crystal & system & functional & remark & activation barrier relative to the adsorbed reactant [eV] & E$_{TS}$ relative to the gas-phase reactant [eV] \\
\hline
conversion of adsorbed ethylcyclopentadiene to surface-bound ethylcyclopentadienyl and atomic hydrogen on Ru(10$\bar{1}$5) & EtCpH: 1-ethylcyclopentadiene & rev-vdW-DF2 & this method missed its lab check & 0.53 & -2.51 \\
loss of one F atom from adsorbed PF$_3$ to the surface, forming PF$_2$* and F*, on Si-terminated MoSi$_2$(112) in the tetragonal phase & - & optB88-vdW//rev-vdW-DF2 & the same calculation in rev-vdW-DF2 missed its lab check & 0.05 & -0.33 \\